First-principles data

According to r²SCAN+SOC, the point defect Cd_Nb in WC-type NbN (1 of 18 replaced) has an energy of substitution of 5.3 eV.
According to SevenNet-l3i5+D3(BJ) (machine-learned potential), the neutral point defect V_O (4-fold site) in monoclinic Sr2ZrTiO6 (space group C2/m) (30-atom cell, chemical potentials of the pure elements) has a formation enthalpy of 6.1 eV.
According to MGGAC, the orthorhombic Ni2Si (010) surface (space group Pmmn) (3.8 Å thick film) has a vacuum work function of 5.1 eV. As measured, Ni2Si (Pnma) has a work function of 4.94 eV.
According to PBEsol, the (110) surface of Ta3Mo8 (space group C2/m) (8.3 Å film) has a vacuum work function of 4.1 eV.
According to PBEsol, orthorhombic Si3C4 (space group Imm2) has a density of states N(E) averaged over approximately EF ± 0.4 eV of 0.110 states/eV per atom.
According to r²SCAN+D3(BJ), tetragonal Al4As3Sb (space group I-42m) has a calculated largest energy gap near the Fermi level of 1.486 eV and a calculated occupied-unoccupied gap of 1.486 eV.
According to r²SCAN, Ag substituting for Hg (site 1 of 3) in BeHg5Te6 (space group Cm) (1 in 15) has a unit-cell edge length a of 7.813 Å, a b lattice parameter of 13.56 Å, a cell length c of 7.838 Å, a mean distance between the dopant and its 4 nearest neighbours of 2.756 Å and an atomic volume change ΔΩ/Ω0 of -0.867 %.
At the OFR2 level, a (10-10) surface slab of Cu7Zn2 (t ≈ 12 Å, outermost Cu atoms replaced with Au) shows a vacuum work function of 4.8 eV.
According to optB88-vdW, the neutral point defect V_Mo (site 2 of 4) in rhombohedral Mo2S3Se (space group R3m) (36-atom cell, chemical potentials of the pure elements) (remark: doubtful: it includes the strain energy of another functional's geometry) has a formation enthalpy of 5.1 eV.
According to r²SCAN+SOC, the point defect Li_Pb in orthorhombic PbO2 (space group Pnma) (1 of 8 replaced) has an energy of substitution of 4.1 eV.
At the LDA+U level, the orthorhombic VGaO3 (010) surface (space group Cmcm) (12.1 Å thick film) (remark: not the ground state) shows a total magnetic moment per atom of 0.4 μB/atom.
At the HSE06+SOC level, rhombohedral CdCN2 (space group R-3m) shows a calculated largest energy gap near the Fermi level of 3.728 eV and a calculated occupied-unoccupied gap of 3.728 eV.
According to HSE06, Pb substituting for Sn in Y2SnTe4 (space group P-1) (1 in 5) has a calculated largest energy gap near the Fermi level of 0.947 eV and a calculated occupied-unoccupied gap of 0.947 eV.
According to AM05, the (010) surface of HfNb11 (space group Cmmm) (7.0 Å film) has a vacuum work function of 4.1 eV.
At the MACE-MPA-0 (machine-learned potential) level, the tetragonal YTi2Co3 (110) surface (space group P4/mmm) (6.3 Å thick film) shows a surface energy γ of 1.4 J m⁻².
According to HSE06, the point defect Co_Cu (site 3 of 4) in tetragonal AgCu4 (space group P4/nmm) (12.5% Co substitution) has a density of states N(E) averaged over approximately EF ± 0.4 eV of 0.266 states/eV per atom, a near-EF spin polarization of -12.03 %, a total spin moment ms of the cell of 2.26 μB and a maximum atom-resolved spin moment of 2.377 μB.
At the r²SCAN level, the (311) surface of RhCo3 (space group Pm-3m) (6.5 Å film) shows a vacuum work function of 4.6 eV.
At the LDA level, the point defect Se_Te in orthorhombic La2NTe (space group Cccm) (1 of 8 replaced) (remark: doubtful: it includes the strain energy of another functional's geometry) shows an energy of substitution of -0.3 eV.
At the HSE12 level, the tetragonal Sr2AgZn (110) surface (space group P4/mmm) (8.2 Å thick film) shows a vacuum work function of 2.7 eV.
At the SOGGA level, the neutral point defect V_Zn in hexagonal Ir3Zn (space group P-6m2) (36-site supercell) shows a density of states N(E) averaged over approximately EF ± 0.4 eV of 1.029 states/eV per atom.
At the PBEsol level, the monoclinic MgBe2Se3 (010) surface (space group Cc) (11.5 Å thick film) shows a surface energy γ of 0.5 J m⁻².
At the PBEsol level, orthorhombic Ta2TiW3Mo10 (space group Pmmm) shows an isotropic aggregate VS of 3.009 km s⁻¹ and a Debye temperature derived from elastic moduli of 400.9 K.
According to PBEsol, the monoclinic Pd5Se2 (001) surface (space group C2/c) (13.6 Å thick film) has a density of states N(E) averaged over approximately EF ± 0.2 eV of 0.630 states/eV per atom.
At the HSE06 level, a neutral O vacancy in Cs2Sn2O3 (space group R-3m) (28-atom cell) shows a calculated largest energy gap near the Fermi level of 0.849 eV and a calculated occupied-unoccupied gap of 0.849 eV.